1. an antiparallel bilayer of boron phosphide on WS2 midway between AbA Ba and AbA Cb stacking, sites lettered from the bottom, anions in capitals, strained to a common lattice: optB86b-vdW (remark: not checked against measurements) electrostatic potential step (vacuum above minus below) 147.6 mV
2. 2-QL In₂S₃ film (α-In₂Se₃ prototype) with AcBbA–BcCaB stacking and a tetrahedral–tetrahedral interface, anion positions in capital letters, lowest atomic plane first: optB86b-vdW (remark: not checked against measurements; a layer's own planes slip at some shifts, so it may keep its form only by symmetry) electrostatic potential step (vacuum above minus below) 10.9 mV, interlayer shear mode of rigid layers 14.6 cm-1, interlayer breathing mode of rigid layers 25.1 cm-1, mean electrostatic potential at the upper layer's atoms minus the lower's 10.3 mV